The reaction O-H* + Hf(NMe2)4 → O-Hf(NMe2)3* + HNMe2 (Hf(NMe2)4 = tetrakis(dimethylamido)hafnium) at a full inhibitor layer of butyl(dimethylamino)dimethylsilane (bound by SiMe2(nBu)(NMe2) + H* → SiC6H15* + C2H7N; 2.5 per nm²) on a-HfO2 with a surface OH coverage of 6.7 per nm² (1.19 nm² cell, gas at 10 Pa) was studied in transition-state theory on ωB97M-V//r2SCAN+rVV10 (remark: not checked against measurements; a surface atom is drawn up, over an unknown barrier; an unconfirmed saddle; one patch of a glass that a learned potential made; with estimated vibrations), where its log10(k/s⁻¹) from the adsorbed state at 250 °C equals -15.6.
The reaction [C7H8N]* + Ru(tmm)(CO)3 → [C7H8N]Ru(tmm)(CO)2* + CO (Ru(tmm)(CO)3 = tricarbonyl(trimethylenemethane)ruthenium) at a full inhibitor layer of p-toluidine (bound by toluidine → C7H8N* + ½ H2; 5.6 per nm²), less one molecule per cell, on TiN(100) (clean surface) (1.78 nm² cell, gas at 10 Pa) was studied in transition-state theory on optB88-vdW//r2SCAN+rVV10 (remark: not checked against measurements; from a constrained structure, not a true saddle; its electronic state is in doubt; with estimated vibrations), where its log10(k/s⁻¹) from the adsorbed state at 250 °C equals -77.8.
The reaction [C4H12NSi]* + Mo(MeCp)(CO)2(NO) → [C4H12NSi]Mo(MeCp)(CO)(NO)* + CO (Mo(MeCp)(CO)2(NO) = dicarbonyl(methylcyclopentadienyl)(nitrosyl)molybdenum) at a full inhibitor layer of bis(dimethylamino)dimethylsilane (bound by SiMe2(NMe2)2 + H* → SiC4H12N* + C2H7N; 2.1 per nm²) on a-SiO2 with a surface OH coverage of 4.1 per nm² (1.45 nm² cell, gas at 10 Pa) was studied in transition-state theory on rev-vdW-DF2//r2SCAN+rVV10 (remark: not checked against measurements; an unconfirmed saddle; one patch of a glass that a learned potential made; the slab has a lower form; with estimated vibrations), where its log10(k/s⁻¹) from the adsorbed state at 250 °C equals -4.8.
The reaction [C5H4N]* + Mo(cht)(CO)3 → [C5H4N]Mo(cht)(CO)2* + CO (Mo(cht)(CO)3 = tricarbonyl(cycloheptatriene)molybdenum) at a full inhibitor layer of pyridine (bound by pyridine → C5H4N* + ½ H2; 4.7 per nm²) on clean W(110) surface (1.48 nm² cell, gas at 10 Pa) was studied in transition-state theory on optB88-vdW//r2SCAN+rVV10 (remark: not checked against measurements; a higher saddle may lie on the way; a spectator ligand has slipped on or left its metal; an unconfirmed saddle; with estimated vibrations), where its log10(k/s⁻¹) from the adsorbed state at 250 °C equals -17.1.